Computed values

HfB₂ (hafnium diboride) [P6/mmm], AlB₂-type phase, stretched in the [2-1-10] direction under uniaxial stress conditions by r2SCAN meta-GGA (remark: past the first instability in r2SCAN) => d_min(B–B) at peak stress (neighbor pairs of the unstrained lattice) 1.73 Å, longest B–B bond length at peak stress (bonds as defined in the unstrained crystal) 2.18 Å, minimum Hf–B distance at maximum stress among atoms that are neighbors in the unstrained crystal 2.47 Å, maximum Hf–B bond length at peak stress (bonds as defined in the unstrained crystal) 2.71 Å